Calculations on Sn$_{3}$Sb$_{2}$Se$_{6}$ in P$\bar{3}$1m with PET-MAD-S 1.6 (machine-learned potential) yield a lowest ω$_{opt}$(Γ) (< 0 if imaginary) of -60.58 1/cm. Calculations on Bi5SbSe2Te7 in Cm with PET-OMat-S+D3(BJ) (machine-learned potential) yield a lowest ω$_{opt}$(Γ) (< 0 if imaginary) of 32.57 1/cm. Calculations on Ba$_{2}$AuSe in Pmmn with GGA-PBEsol yield a lowest ω$_{opt}$(Γ) (< 0 if imaginary) of 32.87 1/cm. Calculations on CsCrVCl6 in P312 with PET-OMat-S (machine-learned potential) yield a lowest ω$_{opt}$(Γ) (< 0 if imaginary) of 40.70 1/cm. With GGA-PBEsol, we obtain for BaMg$_{2}$AuAg in I4mm a lowest ω$_{opt}$(Γ) (< 0 if imaginary) of 71.34 1/cm. Calculations on Fe$_{2}$Rh$_{2}$Pt$_{5}$ in Fmmm with PET-OMat-S (machine-learned potential) yield a lowest ω$_{opt}$(Γ) (< 0 if imaginary) of 89.27 1/cm. With GGA-PBEsol, we obtain for La$_{2}$Rh$_{2}$In$_{3}$ in C2/m a lowest ω$_{opt}$(Γ) (< 0 if imaginary) of 65.94 1/cm. With MACE-MPA-0 (machine-learned potential), we obtain for CrRh in Cmmm a lowest ω$_{opt}$(Γ) (< 0 if imaginary) of 121.2 1/cm. With GGA-PBEsol, we obtain for CoCu$_{3}$ in P$\bar{6}$m2 a lowest ω$_{opt}$(Γ) (< 0 if imaginary) of 84.11 1/cm. Calculations on Sr$_{2}$ZnAl$_{3}$ in Cm with PET-OMat-S (machine-learned potential) yield a lowest ω$_{opt}$(Γ) (< 0 if imaginary) of 82.46 1/cm. Calculations on FeIr$_{4}$Rh$_{3}$ in C2/m with GGA-PBEsol yield a lowest ω$_{opt}$(Γ) (< 0 if imaginary) of 84.40 1/cm. Calculations on Zr$_{2}$AgAl$_{2}$ in P4/mbm with SevenNet-l3i5 (machine-learned potential) (remark: doubtful: it relaxed to a cell whose proportions differ from the given one's by over 8%) yield a lowest ω$_{opt}$(Γ) (< 0 if imaginary) of 55.96 1/cm.